lithium zirconium iodide (Li2ZrI6) [R-3] / LDA / C13 9.77 GPa / C33 33.85 GPa / C44 10.10 GPa / νH 0.244
copper tin telluride (CuSnTe2) [R-3m] / PBEsol / C13 52.54 GPa / C33 98.99 GPa / C44 34.63 GPa / orientationally averaged unscreened plasma frequency 5.383 eV / bare in-plane plasma frequency ωp,ab 5.240 eV / unscreened plasma frequency along c 5.659 eV
Ti2HfNi intermetallic [P4/mmm] / PBEsol / C13 105.6 GPa / C33 176.8 GPa / C44 73.77 GPa / orientationally averaged unscreened plasma frequency 3.802 eV / bare in-plane plasma frequency ωp,ab 3.929 eV / unscreened plasma frequency along c 3.535 eV
MoNiCu intermetallic [I4mm] / PBEsol / C13 175.6 GPa / C33 290.4 GPa / C44 145.6 GPa / νH 0.308 / polycrystalline P-wave velocity 6.010 km/s / transverse sound velocity vt of the polycrystalline aggregate 3.163 km/s
HgMg3Se3Te [P3m1] / PBEsol / C13 32.89 GPa / C33 59.17 GPa / C44 12.36 GPa / νH 0.363 / polycrystalline P-wave velocity 3.638 km/s / transverse sound velocity vt of the polycrystalline aggregate 1.685 km/s
indium nickel telluride (In2Ni2Te) [P-6m2] / r2SCAN / C13 58.57 GPa / C33 125.1 GPa / C44 13.51 GPa / max. atomic spin moment ms 0.352 μB / νH 0.375 / polycrystalline P-wave velocity 3.857 km/s
Ni2InSb [P-6m2] / PBEsol / C13 91.74 GPa / C33 194.4 GPa / C44 80.36 GPa / orientationally averaged unscreened plasma frequency 6.311 eV / bare in-plane plasma frequency ωp,ab 7.155 eV / unscreened plasma frequency along c 4.134 eV
magnesium scandium niobium oxide (Mg2ScNbO6) [R3] / PBEsol / C13 97.33 GPa / C33 255.6 GPa / C44 82.36 GPa / νH 0.282 / polycrystalline P-wave velocity 8.004 km/s / transverse sound velocity vt of the polycrystalline aggregate 4.413 km/s